First-principles data

- Hf2ZrAgN (space group P2/m), As substituting for N, 1 in 6: hybrid DFT (HSE06) density of states within about 0.4 eV of the Fermi energy 0.383 states/eV per atom
- MoSc₇N₈ (space group No. 123), far configuration: DFT (PBEsol) density of states within about 0.4 eV of the Fermi energy 0.198 states/eV per atom
- Hf₄C₂AsTe (space group No. 187), carbon-site boron, 1 out of 8: optPBE-vdW density of states within about 0.4 eV of the Fermi energy 0.393 states/eV per atom
- Cu₂GeS₃ (space group No. 8), germanium-site palladium, 1 out of 5: r2SCAN+D3(BJ)-ATM density of states within about 0.4 eV of the Fermi energy 0.281 states/eV per atom
- YSi₃ (space group No. 139), yttrium-site hafnium (site 1 of 2), 25% Hf substitution: WC density of states within about 0.4 eV of the Fermi energy 0.417 states/eV per atom
- ZnTi₂N MAX phase, zinc-site silicon, 1 out of 8: hybrid DFT (HSE06) density of states within about 0.4 eV of the Fermi energy 0.318 states/eV per atom
- FeTiSi (space group No. 62), neutral silicon vacancy, 24 atoms/cell: BEEF-vdW density of states within about 0.4 eV of the Fermi energy 0.799 states/eV per atom
- SnTiMg₂ (space group No. 123), magnesium-site lead, 1 out of 16: DFT (r2SCAN) density of states within about 0.4 eV of the Fermi energy 0.623 states/eV per atom
- Cu₉Ag₂Ca (space group No. 12), neutral copper vacancy (site 3 of 3), 36 atoms/cell: DFT (PBEsol) density of states within about 0.4 eV of the Fermi energy 0.330 states/eV per atom
- AgIr₂LiO₆ (space group No. 146): r2SCAN-L density of states within about 0.4 eV of the Fermi energy 0.674 states/eV per atom
- MnMgCd₆S₄Se₄ (space group No. 10): DFT (r2SCAN) density of states within about 0.4 eV of the Fermi energy 0.066 states/eV per atom, electron spin polarization in an energy window around EF 84.30 %, largest on-site spin moment 4.426 Bohr magnetons
- W₃TaS₄Se₄ (space group No. 25), selenium-site antimony (next to 3 W), 1 out of 8: GFN1-xTB (tight binding) density of states within about 0.4 eV of the Fermi energy 0.446 states/eV per atom
- Pd₃Hf₅ (space group No. 123), palladium-site gold (site 1 of 2), 1 out of 12: optB86b-vdW (remark: doubtful: the average over energy may be far from the value at the Fermi level itself, and can even change the other way) density of states within about 0.4 eV of the Fermi energy 0.795 states/eV per atom
- Ga₃Au₄Sb₃ (space group No. 156): DFT (r2SCAN) density of states within about 0.4 eV of the Fermi energy 0.336 states/eV per atom
- Ni8In2P (space group P4/mmm), Te substituting for P, 1 in 4: DFT (r2SCAN) density of states within about 0.4 eV of the Fermi energy 0.783 states/eV per atom
- Al₁₀Mn₃ (space group No. 194): TM density of states within about 0.4 eV of the Fermi energy 0.458 states/eV per atom, electron spin polarization in an energy window around EF 1.14 %, largest on-site spin moment 1.613 Bohr magnetons
- Ca2Ir2GaSi (space group P4mm), neutral O interstitial, 24-atom cell: DFT (r2SCAN) density of states within about 0.4 eV of the Fermi energy 0.370 states/eV per atom
- Ca5SbP2 (space group I4/mcm), neutral Ca vacancy (3-fold site), 32-atom cell: DFT (r2SCAN) density of states within about 0.4 eV of the Fermi energy 0.214 states/eV per atom
- RhLa₂As₂ (space group No. 194): DFT (r2SCAN) density of states within about 0.4 eV of the Fermi energy 0.579 states/eV per atom
- Cr₄InAuS₈ (space group No. 216), neutral chromium vacancy, 28 atoms/cell: DFT (PBEsol) density of states within about 0.4 eV of the Fermi energy 0.318 states/eV per atom, electron spin polarization in an energy window around EF 76.47 %, total spin magnetic moment of the cell 17.96 Bohr magnetons, largest on-site spin moment 2.717 Bohr magnetons
- NpB₁₂ (space group No. 225): HSE12s density of states within about 0.4 eV of the Fermi energy 0.114 states/eV per atom, electron spin polarization in an energy window around EF 15.69 %, largest on-site spin moment 2.940 Bohr magnetons
- RuAl5 (space group I4/mcm): hybrid DFT (HSE06) density of states within about 0.4 eV of the Fermi energy 0.360 states/eV per atom
- LaHf2Ir2 (space group I4/mmm), Pt substituting for Ir, 5.56% Pt: optPBE-vdW density of states within about 0.4 eV of the Fermi energy 0.804 states/eV per atom
- ordered CrTeBr₀.₅I₀.₅, chromium-site titanium (next to 2 Br and 4 Te) in a sheet, 1 out of 12: optPBE-vdW density of states within about 0.4 eV of the Fermi energy 0.280 states/eV per atom, electron spin polarization in an energy window around EF 73.18 %, total spin magnetic moment of the cell 34.23 Bohr magnetons, largest on-site spin moment 3.086 Bohr magnetons